Simulation summary

Calculations on an added F atom (bonded to 1 Hf at 1.94 Å; 0.5 Å into the amorphous HfO2 from the interface) at an O vacancy with added F (charge +1; 0.5 Å into the amorphous HfO2 from the interface) in a stack of HfO2 (amorphous) on WSe2 (monolayer) with PBEsol ΔSCF on HSE06+D3(BJ) geometries (remark: atoms' shifts narrowly missed their lab check; one small model of the interface; includes a wider rearrangement of the stack; atoms move off their sites) yield a F 1s BE with respect to the VBM of monolayer WSe2 (calibrated to one measured peak) of 683.72 eV.
Calculations on a single antimony adatom at an A-type step, with its square microfacet, on Cu(111) with transition-state theory on r²SCAN+rVV10 (remark: this method missed its lab check on barriers; only a scale, as the barrier is under 3 kT) yield a Γ_hop per path on the terrace at 25 °C of 2.2e+11 s⁻¹, a Γ_hop per path on the terrace at 100 °C of 3.3e+11 s⁻¹, a Γ_hop per path on the terrace at 250 °C of 5.2e+11 s⁻¹ and a Γ_hop per path on the terrace at 400 °C of 6.8e+11 s⁻¹.
With HISS, we obtain for amorphous indium gallium zinc oxide (In:Ga:Zn = 3:1:2 in atomic ratio) with interstitial oxygen (site hosting a peroxo group at defect charge 0, one O neighboring Zn at 1.99 Å and In at 2.29 and 2.36 Å, its partner In at 2.15 and 2.48 Å, Fermi level at the bottom of the conduction band, with respect to 1/2 O2) (remark: a learned potential made the glass; not checked against measurements, and a related check on crystals missed; one site in one model) an E_f (q = 0) of 1.19 eV and an E_f (q = -2) of -1.59 eV.
With r²SCAN on HSE06 geometries, we obtain for N on O's site next to Ti on Zr's site in monoclinic ZrO2 [P21/c] (charge +2, spin 1/2, on the O site with 3 Zr at a mean 2.09 Å, about C1 symmetry, nucleus: N with 1 O at 1.36 Å, 1 Ti at 2.02 Å and 1 Zr at 2.37 Å, part of the defect and with the most spin) (remark: in a test radical the isotropic part was over 25% off the all-electron value) a ¹⁴N isotropic hyperfine coupling constant of 57.2 MHz and an axial part b of the ¹⁴N hyperfine interaction (A∥ = a_iso + 2b) of 40.4 MHz.